We ran LDA on polar o-Hf0.5Zr0.5O2 with 6.25% of the cations replaced by Ho and 1.56% of the O sites left vacant as compensation (stress-free, one Hf15Zr15Ho2O63 SQS, homogeneous ferroelectric reversal along the tetragonal-mediated path) (remark: the same calculation in r2SCAN+rVV10 missed its lab check; real films switch at far lower fields) and found that its Ec (intrinsic, max. path slope, forward) is 9.6 MV/cm and its intrinsic switching field from the maximum slope of the energy path, backward is 8.1 MV/cm. When wurtzite AlN with 4.17% Be and 4.17% Zr on the cation sublattice (zero stress, one Al44Be2Zr2N48 SQS supercell, coherent switching path through the planar layered-hexagonal structure) is calculated with LDA (remark: the same calculation in r2SCAN+rVV10 missed its lab check; real films switch at far lower fields), the Ec (intrinsic, max. path slope, forward) is 23.5 MV/cm and the intrinsic switching field from the maximum slope of the energy path, backward is 23.8 MV/cm. When polar orthorhombic (Pca21) ZrO2 with Zn on 3.12% of the cation sites and compensating vacancies on 1.56% of the O sites ((111) film at -2% biaxial strain, one quasi-random Zr31ZnO63 cell, uniform polarization reversal with the polar and spacer layers swapping roles) is calculated with LDA (remark: the same calculation in r2SCAN+rVV10 missed its lab check; real films switch at far lower fields), the Ec (intrinsic, max. path slope, forward) is 10.0 MV/cm and the intrinsic switching field from the maximum slope of the energy path, backward is 7.7 MV/cm. When wurtzite GaN with 16.7% Mg and 16.7% Si on the cation sublattice ((0001) film, +2% biaxial strain, Ga32Mg8Si8N48 SQS cell, homogeneous polarization switching via the h-BN-like structure) is calculated with r²SCAN (remark: the same calculation in r2SCAN+rVV10 missed its lab check; real films switch at far lower fields), the Ec (intrinsic, max. path slope, forward) is 35.7 MV/cm and the intrinsic switching field from the maximum slope of the energy path, backward is 36.2 MV/cm. When polar orthorhombic Hf0.5Zr0.5O2 (No. 29) with 3.12% of the anions replaced by N and 1.56% of the O sites vacant to balance charge (biaxially strained (-2%) (001) film, single Hf16Zr16O61N2 SQS, coherent polarization reversal through the tetragonal structure) is calculated with r²SCAN (remark: the same calculation in r2SCAN+rVV10 missed its lab check; real films switch at far lower fields), the Ec (intrinsic, max. path slope, forward) is 13.2 MV/cm and the intrinsic switching field from the maximum slope of the energy path, backward is 10.0 MV/cm. We ran GGA-PBEsol on cadmium-doped wurtzite ZnS (33.3% of cation sites) (zero stress, one Zn32Cd16S48 SQS supercell, coherent switching path through the planar layered-hexagonal structure) (remark: the same calculation in r2SCAN+rVV10 missed its lab check; real films switch at far lower fields) and found that its Ec (intrinsic, max. path slope, forward) is 35.4 MV/cm and its intrinsic switching field from the maximum slope of the energy path, backward is 35.8 MV/cm. When polar orthorhombic (Pca21) HfO2 with La on 12.5% of the cation sites and compensating vacancies on 3.12% of the O sites, with the dopants clustered on neighbouring sites (stress-free, Hf28La4O62 cell, uniform polarization reversal through the tetragonal structure) is calculated with LDA (remark: the same calculation in r2SCAN+rVV10 missed its lab check; the polar phase is strongly distorted; real films switch at far lower fields), the Ec (intrinsic, max. path slope, forward) is 3.8 MV/cm and the intrinsic switching field from the maximum slope of the energy path, backward is 3.5 MV/cm. When B4 Al0.75Sc0.25N with 2.08% cation deficiency and 2.08% nitrogen deficiency in the form of charge-compensating vacancies (zero stress, one Al35Sc12N47 SQS supercell, coherent switching path through the planar layered-hexagonal structure) is calculated with LDA (remark: the same calculation in r2SCAN+rVV10 missed its lab check; real films switch at far lower fields), the Ec (intrinsic, max. path slope, forward) is 9.6 MV/cm and the intrinsic switching field from the maximum slope of the energy path, backward is 10.8 MV/cm. When Hf-doped wurtzite Al0.75Sc0.25N with Hf on 6.25% of cation sites and charge-compensating vacancies on 2.08% of cation sites ((0001) film, +1% biaxial strain, Al32Sc12Hf3N48 SQS cell, homogeneous polarization switching via the h-BN-like structure) is calculated with LDA (remark: the same calculation in r2SCAN+rVV10 missed its lab check; real films switch at far lower fields), the Ec (intrinsic, max. path slope, forward) is 12.8 MV/cm and the intrinsic switching field from the maximum slope of the energy path, backward is 11.8 MV/cm. When wurtzite GaN with 8.33% Li and 8.33% P on the cation sublattice (zero stress, one Ga40Li4P4N48 SQS supercell, coherent switching path through the planar layered-hexagonal structure) is calculated with r²SCAN+rVV10 (remark: this method missed its lab check; real films switch at far lower fields), the Ec (intrinsic, max. path slope, forward) is 35.5 MV/cm and the intrinsic switching field from the maximum slope of the energy path, backward is 36.7 MV/cm. We ran r²SCAN on ZrO2:(La,Ta) in the polar Pca2₁ phase, on 6.25% and 6.25% of cation sites respectively (+2% biaxially strained (001) film, disorder represented by a single Zr28La2Ta2O64 SQS, concerted polarization flip via Pbcm as the oxygens pass between cations from one side of their plane to the other) (remark: the same calculation in r2SCAN+rVV10 missed its lab check; real films switch at far lower fields) and found that its Ec (intrinsic, max. path slope, forward) is 14.6 MV/cm and its intrinsic switching field from the maximum slope of the energy path, backward is 14.5 MV/cm. We ran LDA on polar o-Hf0.5Zr0.5O2 with 6.25% of the cations replaced by Ca and 3.12% of the O sites left vacant as compensation ((111) layer under equibiaxial strain of -2%, one Hf15Zr15Ca2O62 special quasi-random cell, domain-wall-free switching with interchange of spacer and polar sublayers) (remark: the same calculation in r2SCAN+rVV10 missed its lab check; real films switch at far lower fields) and found that its Ec (intrinsic, max. path slope, forward) is 11.3 MV/cm and its intrinsic switching field from the maximum slope of the energy path, backward is 3.3 MV/cm. When polar o-Hf0.5Zr0.5O2 with 3.12% of the cations replaced by Zn and 1.56% of the O sites left vacant as compensation (0% biaxially strained (001) film, disorder represented by a single Zr16Hf15ZnO63 SQS, concerted polarization flip via Pbcm as the oxygens pass between cations from one side of their plane to the other) is calculated with GGA-PBEsol (remark: the same calculation in r2SCAN+rVV10 missed its lab check; real films switch at far lower fields), the Ec (intrinsic, max. path slope, forward) is 15.9 MV/cm and the intrinsic switching field from the maximum slope of the energy path, backward is 15.9 MV/cm. We ran GGA-PBEsol on ZrO2:(Si,Ti) in the polar Pca2₁ phase, on 3.12% and 3.12% of cation sites respectively (stress-free, one Zr30SiTiO64 SQS, homogeneous ferroelectric reversal along the tetragonal-mediated path) (remark: the same calculation in r2SCAN+rVV10 missed its lab check; the polar phase is strongly distorted; real films switch at far lower fields) and found that its Ec (intrinsic, max. path slope, forward) is 9.0 MV/cm and its intrinsic switching field from the maximum slope of the energy path, backward is 7.3 MV/cm. We ran r²SCAN on wurtzite AlN with 16.7% Mg and 16.7% Hf on the cation sublattice ((0001) film, -1% biaxial strain, Al32Mg8Hf8N48 SQS cell, homogeneous polarization switching via the h-BN-like structure) (remark: the same calculation in r2SCAN+rVV10 missed its lab check; real films switch at far lower fields) and found that its Ec (intrinsic, max. path slope, forward) is 28.7 MV/cm and its intrinsic switching field from the maximum slope of the energy path, backward is 28.3 MV/cm. When polar o-HfO2 with 6.25% of the cations replaced by Gd and 1.56% of the O sites left vacant as compensation (+1% biaxially strained (001) film, disorder represented by a single Hf30Gd2O63 SQS, concerted polarization flip via Pbcm as the oxygens pass between cations from one side of their plane to the other) is calculated with r²SCAN+rVV10 (remark: this method missed its lab check; real films switch at far lower fields), the Ec (intrinsic, max. path slope, forward) is 17.9 MV/cm and the intrinsic switching field from the maximum slope of the energy path, backward is 17.5 MV/cm. We ran LDA on Al-doped wurtzite ZnO with Al on 12.5% of cation sites and charge-compensating vacancies on 6.25% of cation sites (zero stress, one Zn39Al6O48 SQS supercell, coherent switching path through the planar layered-hexagonal structure) (remark: the same calculation in r2SCAN+rVV10 missed its lab check; real films switch at far lower fields) and found that its Ec (intrinsic, max. path slope, forward) is 15.1 MV/cm and its intrinsic switching field from the maximum slope of the energy path, backward is 13.7 MV/cm. When HfO2:(La,V) in the polar Pca2₁ phase, on 3.12% and 3.12% of cation sites respectively (zero stress, single Hf30LaVO64 SQS, homogeneous polarization switching via Pbcm, O ions crossing the cation planes) is calculated with GGA-PBEsol (remark: the same calculation in r2SCAN+rVV10 missed its lab check; real films switch at far lower fields), the Ec (intrinsic, max. path slope, forward) is 17.0 MV/cm and the intrinsic switching field from the maximum slope of the energy path, backward is 15.5 MV/cm. We ran r²SCAN+rVV10 on polar o-Hf0.5Zr0.5O2 with 12.5% of the cations replaced by Y and 3.12% of the O sites left vacant as compensation (0% biaxially strained (001) film, disorder represented by a single Hf14Zr14Y4O62 SQS, concerted polarization flip via Pbcm as the oxygens pass between cations from one side of their plane to the other) (remark: this method missed its lab check; real films switch at far lower fields) and found that its Ec (intrinsic, max. path slope, forward) is 20.6 MV/cm and its intrinsic switching field from the maximum slope of the energy path, backward is 29.9 MV/cm. We ran r²SCAN+rVV10 on wurtzite GaN with 8.33% Zn and 8.33% Si on the cation sublattice ((0001) film, -2% biaxial strain, Ga40Zn4Si4N48 SQS cell, homogeneous polarization switching via the h-BN-like structure) (remark: this method missed its lab check; real films switch at far lower fields) and found that its Ec (intrinsic, max. path slope, forward) is 52.3 MV/cm and its intrinsic switching field from the maximum slope of the energy path, backward is 53.0 MV/cm. We ran LDA on polar o-ZrO2 with 12.5% of the cations replaced by Al and 3.12% of the O sites left vacant as compensation (+2% biaxially strained (111) film, disorder represented by a single Zr28Al4O62 SQS, concerted polarization flip via Pbcm as the oxygens pass between cations from one side of their plane to the other) (remark: the same calculation in r2SCAN+rVV10 missed its lab check; the polar phase is strongly distorted; real films switch at far lower fields) and found that its Ec (intrinsic, max. path slope, forward) is 18.6 MV/cm and its intrinsic switching field from the maximum slope of the energy path, backward is 11.7 MV/cm. We ran r²SCAN on polar orthorhombic (Pca21) Hf0.5Zr0.5O2 with Mg on 3.12% of the cation sites and W on 3.12% of the cation sites (stress-free, one quasi-random Hf15Zr15MgWO64 cell, uniform polarization reversal with the polar and spacer layers swapping roles) (remark: the same calculation in r2SCAN+rVV10 missed its lab check; another path to the same state is lower; real films switch at far lower fields) and found that its Ec (intrinsic, max. path slope, forward) is 12.2 MV/cm and its intrinsic switching field from the maximum slope of the energy path, backward is 9.7 MV/cm. When wurtzite Al0.75Sc0.25N alloyed with Be at 8.33% of the metal sites and O at 8.33% of the non-metal sites (zero stress, one Al32Sc12Be4N44O4 SQS supercell, coherent switching path through the planar layered-hexagonal structure) is calculated with LDA (remark: the same calculation in r2SCAN+rVV10 missed its lab check; real films switch at far lower fields), the Ec (intrinsic, max. path slope, forward) is 11.5 MV/cm and the intrinsic switching field from the maximum slope of the energy path, backward is 11.1 MV/cm. We ran r²SCAN+rVV10 on wurtzite Al0.75Sc0.25N with 2.08% Mg and 2.08% Hf on the cation sublattice (zero stress, one Al34Sc12HfMgN48 SQS supercell, coherent switching path through the planar layered-hexagonal structure) (remark: this method missed its lab check; real films switch at far lower fields) and found that its Ec (intrinsic, max. path slope, forward) is 16.1 MV/cm and its intrinsic switching field from the maximum slope of the energy path, backward is 15.1 MV/cm.